The reaction [C6H12BO2]* + Ru(EtCp)2 → EtCp* + [C6H12BO2]Ru(EtCp)* (Ru(EtCp)2 = bis(ethylcyclopentadienyl)ruthenium) at a full inhibitor layer of pinacolborane (bound by HBpin → BC6H12O2* + ½ H2; 2.5 per nm²) on clean (0001) facet of Ru (1.57 nm² periodic slab, gas held at 10 Pa) was studied in transition-state theory on optB88-vdW//r²SCAN+rVV10 (remark: not checked against measurements; from a constrained structure, not a true saddle; with estimated vibrations), where its log10 k_fwd (k_fwd in s⁻¹, adsorbed reactant) at 250 °C equals -47.4.
Tetrakis(dimethylamido)hafnium adsorbed on a full inhibitor layer of bis(dimethylamino)dimethylsilane (bound by SiMe2(NMe2)2 + H* → SiC4H12N* + C2H7N; 1.9 per nm²), less one molecule per cell, on disordered RuO2 layer on Ru(0001), with 3.8 OH per nm² (a model of ruthenium's native oxide) (1.57 nm² cell) was studied in transition-state theory on r²SCAN+rVV10 (remark: not checked against measurements; one patch of a glass that a learned potential made; with estimated vibrations), where its Arrhenius activation energy for molecular desorption (250 °C) equals 1.89 eV, its log10 of the prefactor of molecular desorption in s⁻¹ at 250 °C equals 22.2, its log10 of the first-order rate constant for molecular desorption in s⁻¹ at 150 °C equals -0.4, its log10 of the first-order rate constant for molecular desorption in s⁻¹ at 250 °C equals 3.9 and its log10 of the first-order rate constant for molecular desorption in s⁻¹ at 350 °C equals 6.9.